First-principles data

According to r2SCAN+rVV10, Ge2SeS in P21/m has a density of 4.81 g/cm^3, a decomposition energy ΔE_d (compound minus competing phases) of 44 meV per atom and a cohesive energy of the solid of 3.69 eV per atom.